formula & case & theory & remark & result \\
\hline
SiClI$_{3}$(ads) → SiI$_{3}$(ads) + Cl(ads) on hexagonal MoSi$_{2}$(10$\bar{1}$1) (Si termination) & - & harmonic transition-state theory on r2SCAN+rVV10//rev-vdW-DF2 & the same calculation in rev-vdW-DF2 missed its lab check on barriers; the surface itself rearranges & log10 k$_{fwd}$ (s⁻¹) at 200 °C 2.0; log10 k$_{fwd}$ (s⁻¹) at 300 °C 3.9; log10 k$_{fwd}$ (s⁻¹) at 400 °C 5.3; log10 of the reaction probability per gas-surface collision at 300 °C -7.6 \\
Al(C$_{2}$H$_{5}$)$_{3}$* ⟶ Al(C$_{2}$H$_{5}$)$_{2}$* + C$_{2}$H$_{5}$* on Al/Ir-terminated IrAl(110) with a PF$_{3}$ areal density of 2.9 per nm² & 1.02 nm² cell & harmonic transition-state theory on RPBE//rev-vdW-DF2 & a bond is so stretched that an adsorbate may be little more than its pieces; an adsorbed state may be short-lived; it may split as it lands; the barrier may be far too high, as the path may not begin at the reactant's lowest pose; the saddle has no imaginary mode on a rigid slab; may be too fast, as any rise to the separated fragments isn't counted; the reactant is unbound in this method, so this means little & log10 k$_{fwd}$ (s⁻¹) at 200 °C 7.8; log10 k$_{fwd}$ (s⁻¹) at 300 °C 8.7; log10 k$_{fwd}$ (s⁻¹) at 400 °C 9.2 \\
Ir(CH$_{2}$CHCH$_{2}$)$_{2}$* + O* → Ir(CH$_{2}$CHCH$_{2}$)(CH$_{2}$CCH$_{2}$)* + OH* step on the (111) surface of Ir & - & harmonic transition-state theory on rev-vdW-DF2 & this method missed its lab check on barriers & log10 of the forward rate constant in s⁻¹ at 200 °C, per site at unit coverages 1.9; log10 of the forward rate constant in s⁻¹ at 300 °C, per site at unit coverages 3.8; log10 of the forward rate constant in s⁻¹ at 400 °C, per site at unit coverages 5.2; base-10 logarithm of the per-site reverse rate constant in s⁻¹ at 300 °C and unit coverages 3.5 \\
dissociation of adsorbed Ni(CH$_{2}$CHCH$_{2}$)$_{2}$ into adsorbed Ni(CH$_{2}$CHCH$_{2}$) and CH$_{2}$CHCH$_{2}$ on the Ni/Si-terminated NiSi(111) surface bearing 5.2 Cl atoms per nm² & 1.16 nm² cell & harmonic transition-state theory on RPBE//rev-vdW-DF2 & the layer rearranges into a higher form than its reference, and a lower one may exist; the search may have missed a lower arrangement of the layer; may be too fast, as any rise to the separated fragments isn't counted; the reactant is unbound in this method, so this means little & log10 k$_{fwd}$ (s⁻¹) at 200 °C 13.0; log10 k$_{fwd}$ (s⁻¹) at 300 °C 13.1; log10 k$_{fwd}$ (s⁻¹) at 400 °C 13.1 \\
the reaction NiCl2* + H* → NiCl* + HCl* on Ni-terminated δ-Ni2Si(100) (axes b < a < c) precovered with 11.5 H per nm² & 1.05 nm² cell & harmonic transition-state theory on optB88-vdW//rev-vdW-DF2 & the same calculation in rev-vdW-DF2 missed its lab check on clean surfaces' barriers; the layer rearranges into a higher form than its reference, and a lower one may exist; the path's real top is probably higher; only an estimate, as no saddle converged & log10 of the forward rate constant in s⁻¹ at 200 °C, per site at unit coverages 7.8; log10 of the forward rate constant in s⁻¹ at 300 °C, per site at unit coverages 8.7; log10 of the forward rate constant in s⁻¹ at 400 °C, per site at unit coverages 9.3 \\
loss of one H atom from adsorbed CH$_{3}$OH to the Mo(321) surface, leaving CH$_{3}$O* and H*, at a C$_{6}$H$_{6}$ precoverage of 1.2 per nm² & 1.67 nm² cell & harmonic transition-state theory on RPBE//rev-vdW-DF2 & - & log10 k$_{fwd}$ (s⁻¹) at 200 °C 9.6; log10 k$_{fwd}$ (s⁻¹) at 300 °C 10.2; log10 k$_{fwd}$ (s⁻¹) at 400 °C 10.6; base-10 logarithm of the per-site reverse rate constant in s⁻¹ at 300 °C and unit coverages -5.4 \\
SiI$_{3}$CH$_{2}$CHCH$_{2}$(a) → SiI$_{2}$CH$_{2}$CHCH$_{2}$(a) + I(a) on CoSi$_{2}$(110)-Co/Si & - & harmonic transition-state theory on rev-vdW-DF2 & this method missed its lab check on barriers & log10 k$_{fwd}$ (s⁻¹) at 200 °C 7.4; log10 k$_{fwd}$ (s⁻¹) at 300 °C 8.4; log10 k$_{fwd}$ (s⁻¹) at 400 °C 9.1; base-10 logarithm of the per-site reverse rate constant in s⁻¹ at 300 °C and unit coverages -6.1; log10 of the reaction probability per gas-surface collision at 300 °C 0.0 \\
elementary step SiH$_{2}$CH$_{3}$* → SiHCH$_{3}$* + H* on the Si-terminated (210) surface of HfSi (cell with b < c < a) & - & harmonic transition-state theory on rev-vdW-DF2 & this method missed its lab check on barriers & log10 k$_{fwd}$ (s⁻¹) at 200 °C 10.8; log10 k$_{fwd}$ (s⁻¹) at 300 °C 11.2; log10 k$_{fwd}$ (s⁻¹) at 400 °C 11.6; base-10 logarithm of the per-site reverse rate constant in s⁻¹ at 300 °C and unit coverages 11.8 \\
reaction Ru(acac)2(CO)2* → Ru(CH3C(O)CHC(CH2)O)(acac)(CO)2* + H* on Ru(10-11) & acac: acetylacetonate & harmonic transition-state theory on rev-vdW-DF2 & this method missed its lab check on barriers; close to its periodic image, so may depend on the cell's size & log10 k$_{fwd}$ (s⁻¹) at 200 °C 12.3; log10 k$_{fwd}$ (s⁻¹) at 300 °C 12.3; log10 k$_{fwd}$ (s⁻¹) at 400 °C 12.4; base-10 logarithm of the per-site reverse rate constant in s⁻¹ at 300 °C and unit coverages 3.4; log10 of the reaction probability per gas-surface collision at 300 °C 0.0 \\
the reaction SiH4* + Cl* → SiH3* + HCl* on Si-terminated MnP-type RhSi(011) (axes b < a < c) precovered with 8.8 Cl per nm² & 1.58 nm² cell & harmonic transition-state theory on rev-vdW-DF2 & this method missed its lab check on clean surfaces' barriers; DFT didn't follow the whole path & log10 of the forward rate constant in s⁻¹ at 200 °C, per site at unit coverages 2.1; log10 of the forward rate constant in s⁻¹ at 300 °C, per site at unit coverages 3.6; log10 of the forward rate constant in s⁻¹ at 400 °C, per site at unit coverages 4.6; base-10 logarithm of the per-site reverse rate constant in s⁻¹ at 300 °C and unit coverages 1.7 \\
reaction AlCpCl2* → AlCl2* + (Cp)* on Al/Cu-terminated θ-CuAl2(101) & - & harmonic transition-state theory on optB88-vdW//rev-vdW-DF2 & the same calculation in rev-vdW-DF2 missed its lab check on barriers & log10 k$_{fwd}$ (s⁻¹) at 200 °C 6.4; log10 k$_{fwd}$ (s⁻¹) at 300 °C 7.5; log10 k$_{fwd}$ (s⁻¹) at 400 °C 8.3; base-10 logarithm of the per-site reverse rate constant in s⁻¹ at 300 °C and unit coverages 9.2; log10 of the reaction probability per gas-surface collision at 300 °C 0.0 \\
AlH(CH$_{3}$O)* → AlH* + CH$_{3}$O* on D0₂₃ ZrAl$_{3}$(110) (Al-terminated) & - & harmonic transition-state theory on rev-vdW-DF2 & this method missed its lab check on barriers & log10 k$_{fwd}$ (s⁻¹) at 200 °C 6.2; log10 k$_{fwd}$ (s⁻¹) at 300 °C 7.2; log10 k$_{fwd}$ (s⁻¹) at 400 °C 8.0; base-10 logarithm of the per-site reverse rate constant in s⁻¹ at 300 °C and unit coverages 8.5 \\
the reaction SiCl4* → SiCl3* + Cl* on Si-terminated NbSi2(10-12) precovered with 6.5 Br per nm² & 1.53 nm² cell & harmonic transition-state theory on RPBE//rev-vdW-DF2 & the surface itself rearranges; the layer rearranges into a higher form than its reference, and a lower one may exist; DFT didn't follow the whole path; may be too fast, as any rise to the separated fragments isn't counted; the reactant is unbound in this method, so this means little & log10 k$_{fwd}$ (s⁻¹) at 200 °C -28.1; log10 k$_{fwd}$ (s⁻¹) at 300 °C -21.1; log10 k$_{fwd}$ (s⁻¹) at 400 °C -16.2 \\
cleavage of C$_{2}$H$_{6}$* into C$_{2}$H$_{5}$* and H* on Al/Cu-terminated η2-CuAl(001) (setting with b shortest and a longest) & - & harmonic transition-state theory on rev-vdW-DF2 & this method missed its lab check on barriers & log10 k$_{fwd}$ (s⁻¹) at 200 °C -1.2; log10 k$_{fwd}$ (s⁻¹) at 300 °C 1.0; log10 k$_{fwd}$ (s⁻¹) at 400 °C 2.5; base-10 logarithm of the per-site reverse rate constant in s⁻¹ at 300 °C and unit coverages 1.0; log10 of the reaction probability per gas-surface collision at 300 °C -11.0 \\
reaction Ni(EtCp)2* → Ni(cyclo[C(CHCH3)CHCHCHCH])(EtCp)* + H* on Al/Ni-terminated NiAl(110) precovered with 1.8 CH3CH(CH2)CH3 per nm² & 1.64 nm² cell & harmonic transition-state theory on optB88-vdW//rev-vdW-DF2 & the same calculation in rev-vdW-DF2 missed its lab check on clean surfaces' barriers; may be too fast, as any rise to the separated fragments isn't counted & log10 k$_{fwd}$ (s⁻¹) at 200 °C 6.1; log10 k$_{fwd}$ (s⁻¹) at 300 °C 7.4; log10 k$_{fwd}$ (s⁻¹) at 400 °C 8.3 \\
the reaction Al(CH3CH(CH2)CH3)Cl2* → Al(CH3CH(CH2)CH3)Cl* + Cl* on Al-terminated Ni2Al3(10-11) & - & harmonic transition-state theory on rev-vdW-DF2 & this method missed its lab check on barriers & log10 k$_{fwd}$ (s⁻¹) at 200 °C 9.0; log10 k$_{fwd}$ (s⁻¹) at 300 °C 9.7; log10 k$_{fwd}$ (s⁻¹) at 400 °C 10.3; base-10 logarithm of the per-site reverse rate constant in s⁻¹ at 300 °C and unit coverages 10.5; log10 of the reaction probability per gas-surface collision at 300 °C 0.0 \\